{"formula": "2H-MoS2", "sg": "No. 194", "case": "fluorine–niobium complex (FS–NbMo), 2H polytype, at the measured lattice, charge 0, atom: S with 2 Mo at 2.41 to 2.42 Å and 1 Nb at 2.43 Å, 2.4 Å from the defect", "xc": "HSE06 ΔSCF on r²SCAN geometries", "remark": "such values missed their lab check, which had only other elements", "E_B(S 2p) − E_B(S 2p, perfect crystal) [eV]": -0.24}
{"formula": "zinc-blende GaP", "sg": "F-43m", "case": "Cd on Ga's site next to S on P's site, charge 0, atom: S with 3 Ga at 2.39 Å and 1 Cd at 2.61 Å, part of the defect", "xc": "HSE06 ΔSCF on r²SCAN geometries", "remark": "such values missed their lab check, which had only other elements; one k-point can split like atoms by about 0.3 eV", "S 2p core-level binding energy shift relative to substitutional S on the P site in charge state +1 [eV]": -0.55}
{"formula": "sphalerite (ZnS)", "case": "vacancy–hydrogen complex (v_Zn–H_i), charge -1, atom: S with 1 H at 1.36 Å and 3 Zn at 2.38 to 2.39 Å, 1.4 Å from the defect", "xc": "r²SCAN ΔSCF", "remark": "such values missed their lab check, which had only other elements", "E_B(S 2p) − E_B(S 2p, perfect crystal) [eV]": 0.76, "initial-state contribution to the S 2p core-level shift relative to the perfect crystal [eV]": 0.48, "final-state contribution to the S 2p core-level shift relative to the perfect crystal [eV]": 0.28}
{"formula": "monoclinic HfO2", "sg": "P21/c", "case": "S on O's site next to Y on Hf's site, charge +3, on the O site with 3 Hf at 2.04 to 2.14 Å, atom: S with 3 O at 1.64 to 2.02 Å, 3 Hf at 2.52 to 3.03 Å and 1 Y at 3.09 Å, part of the defect", "xc": "HSE06 ΔSCF on r²SCAN geometries", "remark": "such values missed their lab check, which had only other elements", "S 2p core-level binding energy shift relative to substitutional S on the O site in charge state 0 [eV]": 5.93}